Calculations on Pt$_2$Sn(1 0 0) (I4/mmm) (7.8 Å film) with r2SCAN+SOC (remark: doubtful: it includes the strain energy of another functional's geometry) yield a specific surface energy of 1.44 J m-2.
Calculations on Pd$_2$Te$_3$ (P$\bar{3}$m1) with PBEsol yield a calculated electronic band gap of 0.00 eV.
Calculations on a 2D sheet of tolbachite (copper(II) chloride) (1 layer) with PET-OMat-S (machine-learned potential) (remark: doubtful: it includes the strain energy of another functional's geometry) yield a formation energy from the elements of -0.68 eV/atom.
Calculations on an In$_{Sn}$ center in Fe$_3$SnC (Pm$\bar{3}$m) (1 in 8) with r2SCAN yield a spin polarization around the Fermi energy of -47.53 % and a highest spin magnetic moment among all atomic sites of 2.104 Bohr magnetons.
With MACE-MPA-0 (machine-learned potential), we obtain for a neutral Bi$_{Sc}$ center in Sc$_2$Sn$_3$Bi (I4$_1$/amd) (24-atom cell, from the pure elements) a formation energy E$_f$ of 2.41 eV.
Calculations on a Li$_{Ta}$ center in beta-ditantalum nitride (1 in 18) with r2SCAN yield a lattice parameter a of 5.273 Å, a c-axis length of 4.912 Å, a doped-site bond distance d$_{avg}$, averaged over the 3 nearest neighbours of 2.154 Å and a change in cell volume per atom of -0.712 %.
With HSE06, we obtain for a neutral H$_{i}$ center in Pd$_{14}$AuBi (P4/mmm) (32-atom cell, from the pure elements) (remark: doubtful: it includes the strain energy of another functional's geometry) a formation energy E$_f$ of -0.36 eV.
Calculations on a Bi$_{Pt}$ center (site 4 of 4) in a sheet of Pt$_4$S$_3$Se$_5$ (12.5% Bi) with vdW-DF2 (remark: doubtful) yield a total magnetization of the cell of 0.333 Bohr magnetons and a highest spin magnetic moment among all atomic sites of 0.034 Bohr magnetons.
With HSE06, we obtain for a neutral Vac$_{Ge}$ center in lutetium pyrogermanate (C2/m) (33-atom cell) a calculated HOMO-LUMO energy gap ΔE$_{HL}$ of 2.880 eV, a total magnetization of the cell of 4 Bohr magnetons and a highest spin magnetic moment among all atomic sites of 0.905 Bohr magnetons.
With HSEsol, we obtain for K$_2$Cu$_4$Nb$_2$TeSe$_7$ (Cm) (far pair) (remark: doubtful: it includes the strain energy of another functional's geometry) an E(pair) − E(isolated defects) of 0.003 eV.
Calculations on the (101) surface of NaFeP (P4/nmm) (6.5 Å film) with PBEsol yield a WF of 3.67 eV.
Calculations on SrN$_6$(0 1 0) (Fddd) (11.5 Å film) with HSE06 yield a specific surface energy of 0.31 J m-2.